First-principles data

Compound  Space group  Method  Result
Mg8PdAu2  C2/m, monoclinic  r²SCAN  average volume per atom 19.3 A^3/atom
Ca3Ag8Au  R3m  r²SCAN  NN Ag–Ag separation 2.78 angstrom; nearest-neighbour bond length d(Ca–Ag) 3.11 angstrom; nearest-neighbour bond length d(Ag–Au) 3.16 angstrom
BaLaAuSe3  Cmcm, orthorhombic  r²SCAN+rVV10 shifted to the HSE06 gap  long-wavelength index of refraction 2.67; ε_inf 7.12; optical constant n at 589 nm 2.95; long-wavelength refractive-index anisotropy 0.057; birefringence at 589 nm 0.097; direct-transition absorption onset at α = 1 × 10⁴ cm⁻¹ 2.38 eV
Rb3LaNp2Te6  C2/m  r²SCAN+rVV10  E_VBM − E_VBM(opposite spin) 0.93 eV; E_CBM(opposite spin) − E_CBM 0.28 eV
Eu5Sn2As6  Pbam, orthorhombic  r²SCAN+rVV10  enthalpy of formation -1.11 eV atom⁻¹
Sr5CaAs4  Immm  r²SCAN+rVV10  C_abs/V of a small sphere in water (400–700 nm) 8.4 μm²/μm³; C_abs/V of a small sphere in water (700–1350 nm) 1.5 μm²/μm³
TaNbGe  Fmmm, orthorhombic  r²SCAN  avg. Bader vol. (Ta) 17.2 Å³; avg. Bader vol. (Nb) 16.1 Å³; avg. Bader vol. (Ge) 17.4 Å³
Ca4AsBr5  C2/m, monoclinic  r²SCAN+rVV10  avg. Bader vol. (Ca) 14.0 Å³; avg. Bader vol. (As) 40.5 Å³; avg. Bader vol. (Br) 41.0 Å³
Ba2Pd3ZnSb4  P-4m2, tetragonal  r²SCAN+rVV10  enthalpy of formation -0.82 eV atom⁻¹
Pd2CuAl3  P-3m1, trigonal  r²SCAN  CIELAB lightness 73; CIELAB a* -1; b* value -1; C* 1
TiTaMn2Rh2Al2  P-4m2, tetragonal  r²SCAN  nearest-neighbour bond length d(Rh–Al) 2.59 angstrom; nearest-neighbour bond length d(Ti–Rh) 2.59 angstrom; nearest-neighbour bond length d(Mn–Al) 2.60 angstrom; nearest-neighbour bond length d(Ti–Mn) 2.60 angstrom; nearest-neighbour bond length d(Ta–Mn) 2.62 angstrom
FrBe4As3  P4/mmm, tetragonal  r²SCAN  average volume per atom 19.3 A^3/atom